Compound & System & Functional & Remark & Core-level O 1s binding energy (from the vacuum level of the adsorbate-free surface, calibrated to one measured line) [eV] & Core-level O 1s binding-energy shift (relative to the substrate's own line) [eV] & Initial-state part of the O 1s shift (relative to the substrate's own line) [eV] & Final-state (screening) part of the O 1s shift (relative to the substrate's own line) [eV] \\
\hline
(101) surface of α-cristobalite SiO2 with a single-silanol density of 4.9 nm⁻² & O atom (in C2H8NOSi; bonded to H and Si; accepting an H bond from O, donating an H bond to O) of the adsorbed product of the step O-SiH(NMe2)2* + H2O → O-SiH(NMe2)(OH)* + HNMe2 (earlier: SiH(NMe2)3 binds at O-H and loses NMe2 as HNMe2), at a coverage of 0.61/nm² & r2SCAN ΔSCF on r2SCAN+rVV10 geometries & its lab check passed, but had no case like this; the product may have lower forms & 538.36 & 0.39 & 0.01 & 0.38 \\